[r²SCAN] MoTi₁₂Zr₃Ba₁₆O₄₈ (space group Cm): modulus of rigidity (G) = 88 GPa, Young's modulus E = 216 GPa
[r2SCAN+D4] ZnSb2Te4 (space group R-3m): E_f = -0.17 eV atom⁻¹
[r²SCAN] Hf12Sn3OsO32 (space group C2) (remark: the magnetic order is undecided): largest atom-resolved magnetic moment = 0.99 μ_B, magnetisation μ0M = 0.04 T, energy gain of the FM state over the most stable alternative spin configuration = 0.0 meV per magnetic atom
[r2SCAN+rVV10] Sn₁₆In₃₁VSe₁₆ (space group P2), (110) surface: surface energy γ = 0.50 J/m2
[r²SCAN] Pd₂PuSi₂ (space group I4/mmm): cell volume per atom = 17.3 Å³ per atom
[r²SCAN] Gd2Co7-type Fe₇Th₂: magnetic moment = 1.73 μB per atom [measured: Fe7Th2 (Ce2Ni7 type, P63/mmc): saturation moment per atom = 1.07 μB (0 K)]
[r²SCAN] Bi₄Ag₄Ba₃ (space group Immm): modulus of rigidity (G) = 25 GPa, Young's modulus E = 63 GPa
[r2SCAN+D4] C (carbon) (space group R3̄m), (0001) surface: surface energy γ = 0.15 J/m2 [measured: C (graphite, P63/mmc): surface energy = 0.11 J/m² ((0001) face, basal plane, approximate)]
[r2SCAN+rVV10] CdBiCsTe₃ (space group Cmcm): theoretical bandgap = 1.02 eV
[r²SCAN] U₃Ge (space group Pm3̄m), (111) surface: vacuum work function = 3.48 eV
[r2SCANh] LiBa8Zn7As8F8 (space group I-4m2): magnetic moment = 0.00 μB per atom
[r2SCAN+rVV10] La₅Te₇ (space group P1̄), (121̄) surface: vacuum work function = 3.53 eV
[r²SCAN] Pt₄Co (space group I4/mmm): modulus of rigidity (G) = 84 GPa, Young's modulus E = 226 GPa
[r²SCAN] Ir₁₇RuLa₂₇ (space group P1), (1̄11) surface: surface energy γ = 0.78 J/m2
[r²SCAN] CoY₂Ge₄ (space group Amm2), (001) surface, ISPIN = 1: surface energy γ = 1.23 J/m2
[a fit to the RPA's screening (on r2SCAN's bands)] SnZn₂S₄ (space group I4̄2m): reciprocal screening length = 1.25 Å⁻¹
[r²SCAN] Ba3SrRu2O9 (space group C2/c), (11-2) surface (remark: perhaps lowered by a distortion): surface energy γ = 0.97 J/m2
[r²SCAN] Zr₅MgN₆ (space group C2/m), dilute-limit Cd incorporation: E_sol(Cd_Zr) = 1.75 eV, enthalpy of solution of Cd substituting for Zr at the solubility limit = 1.75 eV, misfit volume of substitutional cadmium on the zirconium sublattice = 2.6 Å³
[r2SCAN+rVV10] MgHgSe2 (space group I-42d), neutral Se vacancy: vacancy-induced change in total magnetic moment = 0.00 μ_B
[r²SCAN] Zn₅Rh₆Mn (space group Cmmm): E_f = -0.45 eV atom⁻¹
[r²SCAN] NaGdMgWO6 (space group P21): largest atom-resolved magnetic moment = 6.86 μ_B, magnetisation μ0M = 0.00 T, energy gain of the FM state over the most stable alternative spin configuration = -1 meV per magnetic atom
[r2SCAN+rVV10] Cd₄HgS₅ (space group R3m), (112̄0) surface: χ (semilocal DFT) = 5.21 eV, semilocal ionization energy = 6.11 eV
[HSE] In₉Ra₁₉N₉ (space group C2/m): theoretical bandgap = 0.00 eV
[HSE] stronalsite (Al₄SrNa₂Si₄O₁₆): theoretical direct band gap = 6.63 eV